DFT results

Crystal  Symmetry  Functional  Volume [Å³ per atom]
TiGe$_3$N$_4$O$_2$  #1  r²SCAN  14.6
Ba$_2$Sr$_2$As$_2$O  #139  PBEsol  28.8